crystal	symmetry	case	theory	result
NiAu	#166	biaxially strained by -2% in the (0001) plane	DFT-PBE	net magnetic moment 0.19 μB/atom
ZrHf₂Nb₂N₅	#44	-	DFT-PBE	volume 11.5 Å³/atom
HfPtS₄	#10	-	DFT (LDA)	hole mass (harmonic mean over directions) 0.584 m_e
palladium	-	-	DFT-r2SCAN	density of states within about 0.2 eV of the Fermi level 2.014 states/eV per atom; mean Fermi velocity 2.976 10⁵ m/s